Calculated properties

crystal; space group; theory; energy of formation [eV per atom]
Cr6CoCu; P-6m2; MACE-MPA-0 (machine-learned potential); 0.28
MoIrSe2Te2; P2/m; DFT (PBE); -0.21